DFT results

We ran r²SCAN on rhombohedral YAuAl4Si2 (R-3m) and found that its plasma energy ħω_p is 4.16 eV, its rms electron group velocity at EF is 8.07 ×10⁵ m/s, its ρλ is 23.6 ×10⁻¹⁶ Ω m², its minimum plasma frequency is 2.12 eV, its largest principal plasma frequency is 4.87 eV and its product of resistivity and electron mean free path along the most favourable axis is 17.2 ×10⁻¹⁶ Ω m².

We ran r²SCAN on Ti6Zn5Sn (Cmmm) and found that its plasma energy ħω_p is 3.72 eV, its rms electron group velocity at EF is 4.84 ×10⁵ m/s, its ρλ is 18.2 ×10⁻¹⁶ Ω m², its minimum plasma frequency is 1.48 eV, its largest principal plasma frequency is 4.68 eV and its product of resistivity and electron mean free path along the most favourable axis is 11.4 ×10⁻¹⁶ Ω m².

When hexagonal Ta4Rh3 (P6/mmm) is calculated with r²SCAN, the plasma energy ħω_p is 4.20 eV, the rms electron group velocity at EF is 4.10 ×10⁵ m/s, the ρλ is 13.2 ×10⁻¹⁶ Ω m², the minimum plasma frequency is 3.84 eV, the largest principal plasma frequency is 4.84 eV and the product of resistivity and electron mean free path along the most favourable axis is 10.4 ×10⁻¹⁶ Ω m².

When monoclinic NiZrSe2 (P2/m) is calculated with r²SCAN, the plasma energy ħω_p is 1.31 eV, the rms electron group velocity at EF is 3.38 ×10⁵ m/s, the ρλ is 103 ×10⁻¹⁶ Ω m², the minimum plasma frequency is 1.14 eV, the largest principal plasma frequency is 1.47 eV and the product of resistivity and electron mean free path along the most favourable axis is 86.8 ×10⁻¹⁶ Ω m².